First-principles data

| Formula | Theory | Remark | Result |
|---|---|---|---|
| P21/c Ca3WO6(001) on Pnma CuSbS2(001) | r2SCAN+rVV10 with HSE06 band edges | - | barrier height for holes going from Ca3WO6 to CuSbS2 -1.83 eV; barrier height for electrons going from CuSbS2 to Ca3WO6 1.15 eV |
| MoSi2N4 monolayer in contact with Co(10-10) | r2SCAN+rVV10 with HSE06 band edges | this method failed a lab check: a barrier's change between two contacts, against spectra | electron Schottky barrier 0.053 eV; hole Schottky barrier 2.324 eV |
| Pm-3m ScF3(110) on R-3m Sb2Te2Se(0001) | r2SCAN+rVV10 | - | work of separation 0.15 J m-2; minimum distance across the interface d_min 3.03 Å; interface dipole 0.79 eV |
| SrHf0.5Ti0.5O3/PbTiO3 on Sr0.5Pb0.5TiO3(001) | a dielectric-dependent hybrid + spin-orbit coupling | - | barrier height for holes going from SrHf0.5Ti0.5O3 to PbTiO3 -1.332 eV; calculated Eg(SrHf0.5Ti0.5O3) 4.778 eV; calculated Eg(PbTiO3) 2.444 eV |
| Pn-3m Ag2O(110) on Fm-3m AgCl(110) | r2SCAN+rVV10 | - | work of separation 0.95 J m-2; minimum distance across the interface d_min 2.22 Å; interface dipole -0.76 eV |
| I41/amd ZrSiO4(110) on P41212 TeO2(101) | r2SCAN+rVV10 | - | work of separation 0.74 J m-2; minimum distance across the interface d_min 2.10 Å; interface dipole 0.86 eV |
| GeSe monolayer in contact with HfTe2 | r2SCAN+rVV10 with HSE06 band edges | this method failed a lab check: a barrier's change between two contacts, against spectra | electron Schottky barrier 1.576 eV; hole Schottky barrier 0.294 eV |
| Zr on SiGe(001) | DFT-r2SCAN | - | interface energy -2.12 J m-2 |
| cubic BaZrO3(100) on a tetragonal WSi2(101) substrate | r2SCAN+rVV10 | this method missed its lab check | out-of-plane static dielectric constant of the film material (bulk value) 50.1; high-frequency relative permittivity ε∞ of the film's bulk crystal along the interface normal 4.51 |
| tetragonal Gd2BiO2(101) on a hexagonal InN(10-10) substrate | r2SCAN+rVV10 | this method failed a lab check: work of separation | work of separation 1.49 J m-2 |
| F-43m InSb(110) on Fd-3m Ge(110) | r2SCAN+rVV10 | - | work of separation 1.16 J m-2; minimum distance across the interface d_min 2.59 Å; interface dipole -0.44 eV |
| Pt2Sn3 on α-Ga2O3(0001) | r2SCAN with HSE06 band edges | this method failed its lab check | electron Schottky barrier 0.63 eV; hole Schottky barrier 3.99 eV |
| CuPd(110) on a V-terminated SrVO3(001) substrate | r2SCAN+rVV10 | - | work of separation 1.48 J m-2; min(W_sep, 2γ_metal) 1.48 J m-2; wetting angle 104 degrees; equilibrium interface separation deq 2.17 Å |
| AuSn on SiGe(001) | DFT-r2SCAN | - | interface energy 0.81 J m-2 |
| PdCoO2 on 4H-SiC(0001) | DFT-r2SCAN | - | interface energy -2.87 J m-2 |
| junction between Cd0.75Mg0.25S0.6875Te0.3125 and Hg0.1875Zn0.8125Te (substrate: GaSb(001)) | HSE06 + spin-orbit coupling | - | barrier height for electrons going from Cd0.75Mg0.25S0.6875Te0.3125 to Hg0.1875Zn0.8125Te 0.507 eV; barrier height for holes going from Cd0.75Mg0.25S0.6875Te0.3125 to Hg0.1875Zn0.8125Te -0.699 eV; calculated Eg(Cd0.75Mg0.25S0.6875Te0.3125) 1.638 eV; calculated Eg(Hg0.1875Zn0.8125Te) 1.446 eV |
| TiAl(101) on TiSi(110) (FeB structure) | r2SCAN+rVV10 | this method failed its lab check | work of separation 3.04 J m-2; min(W_sep, 2γ_metal) 3.04 J m-2; wetting angle 61 degrees |
| Cmcm Ta3N5(001) on I41/a BaMoO4(101) | r2SCAN+rVV10 with HSE06 band edges | - | barrier height for holes going from Ta3N5 to BaMoO4 3.71 eV; barrier height for electrons going from BaMoO4 to Ta3N5 0.42 eV |
| cubic HoHg(110) on a cubic InSb(110) substrate | r2SCAN+rVV10 | - | minimum distance across the interface d_min 2.84 Å; interface dipole -0.50 eV |
| rhombohedral RbTbSe2(10-14) grown on SnSe(100) [Pnma] | r2SCAN+rVV10 with HSE06 band edges | 4f levels left out | barrier height for holes going from RbTbSe2 to SnSe -0.62 eV; barrier height for electrons going from SnSe to RbTbSe2 0.94 eV |
| monoclinic La2Si2O7(011) grown on tetragonal AlGaAs2(112) [zincblende (110)] | r2SCAN+rVV10 with HSE06 band edges | - | barrier height for holes going from La2Si2O7 to AlGaAs2 -2.67 eV; barrier height for electrons going from AlGaAs2 to La2Si2O7 2.53 eV |
| junction between β-Ga2O3 and β-Al1.25In0.25Ga0.5O3 (substrate: β-Al0.25Ga1.75O3(010)) | a dielectric-dependent hybrid + spin-orbit coupling | this method failed a lab check: barrier for holes | barrier height for holes going from β-Ga2O3 to β-Al1.25In0.25Ga0.5O3 0.112 eV |
| Pnma InSbS3(001) on C2/c Ta2O5(100) | r2SCAN+rVV10 | - | work of separation 0.39 J m-2; minimum distance across the interface d_min 2.69 Å; interface dipole -0.39 eV |
| largely disordered LuPt on amorphous HfO2 | DFT-r2SCAN | a learned potential made the glass; this method failed its lab check | effective metal work function 3.531 eV |
| AlMo/a-HfO2 | DFT-r2SCAN | a learned potential made the glass; this method failed a lab check: effective work function on HfO₂ | effective metal work function 3.690 eV |
| a-Hf0.8Al0.2O1.9 on Si3Ge | dielectric-dependent PBE0 | a learned potential made the glass; this method failed its lab check | calculated forbidden gap width of the dielectric 6.390 eV |
| a-Hf0.6Sr0.4O1.6 on 4H-SiC | r2SCAN with hybrid band edges | a learned potential made the glass; this method failed a lab check: barrier for electrons | ΔEc (Hf0.6Sr0.4O1.6 minus 4H-SiC) 0.236 eV |
| cubic BeTe(110) grown on tetragonal MgSiAs2(110) | DFT-HSE06 | this method missed its lab check | barrier height for holes going from BeTe to MgSiAs2 0.28 eV; barrier height for electrons going from MgSiAs2 to BeTe 0.91 eV |
| cubic AlP(110) grown on rhombohedral LaAlO3(10-14) | r2SCAN+rVV10 with HSE06 band edges | - | barrier height for holes going from AlP to LaAlO3 3.29 eV; barrier height for electrons going from LaAlO3 to AlP 0.31 eV |
| Zr5Pb3 on SiGe(110) | r2SCAN with HSE06 band edges | this method failed its lab check | electron Schottky barrier 0.80 eV; hole Schottky barrier 0.23 eV |
| monolayer MoSe2 on HfSiS | r2SCAN+rVV10 | - | Wad (unrelaxed) 0.304 J m-2; interfacial separation d_int 3.40 Å; contact work function 4.698 eV; ΔE_vac on adding the sheet 0.078 eV |
| P-3m1 SrMg2Sb2(0001) on C2/m As2Te3(001) | r2SCAN+rVV10 | - | work of separation 0.47 J m-2; minimum distance across the interface d_min 2.69 Å; interface dipole -0.38 eV |